Simulation summary

thermal ALD of Ru on Ru(0001) from Ru(1,3-cyclohexadiene)(CO)3, followed by (CH3)3CNH2, doses: 10 Pa for 2 s then 100 Pa for 10 s, with 5 s purges, chd: 1,3-cyclohexadiene by a mean-field microkinetic model on r2SCAN+rVV10//rev-vdW-DF2 (worse than guessing on published processes) (remark: this model missed its lab check; the model has no sink for the precursor's carbon, so any that stays limits growth; unlimited, CVD-like growth from an endless supply of gas, with solid C favoured; not yet steady) => net Ru growth per cycle (200 °C) 0.84 atoms/nm², net Ru growth per cycle (300 °C) 2.0 atoms/nm²